[r²SCAN] trigonal aluminum(I) fluoride (AlF) in No. 143, spin-paired calculation: formation energy = -2.47 eV per atom
[r²SCAN] GdFeO3-type RhBiO3: net magnetic moment = 0.00 μB per atom
[r2SCAN+rVV10] LiHgAs in Pnma: net magnetic moment = 0.00 μB per atom
[r2SCAN+U] trigonal Ni2HgMgO4 in No. 164: volume = 10.9 Å³ per atom
[r²SCAN] (110) monoclinic MoLaN3 surface in No. 15: ionization potential = 4.94 eV
[r²SCAN] monoclinic V3BaNS4 in No. 11, spin-paired calculation: density = 4.03 g/cm³, cohesive energy = 4.96 eV/atom, states at Fermi level = 0.632 per eV per atom
[r²SCAN] Zr2NbAl in P42/mmc (remark: the magnetic order is undecided): net magnetic moment = 0.12 μB per atom
[r2SCAN+U] elpasolite CrNaRb2F6 (remark: the magnetic order is undecided): largest atomic moment = 2.41 μB, magnetisation = 0.24 T, lead of parallel spins over the best other order = 0.0 meV per magnetic atom